First-principles data

1. amorphous oxide of In and Ga in the atomic ratio 2:1, In atom (bonded to 6 O at 2.10 to 2.29 Å), defect-free, quenched sample 8: LAK on r2SCAN geometries (remark: such values missed their lab check, which had only other elements; a learned potential made the glass) quadrupole coupling C_Q of ¹¹⁵In 167 MHz